We ran hybrid DFT (HSE06) on NiH6C4O6 [P21/c] and found that its calculated direct gap Eg^dir is 5.84 eV.